DFT results

Calculations on W2IrPt (Cmmm) with HSE12s yield a computed band gap of 0.00 eV. With DFT-HSE06, we obtain for Zr₃Ti₃Ge₂As (P6̄2m) a computed band gap of 0.00 eV.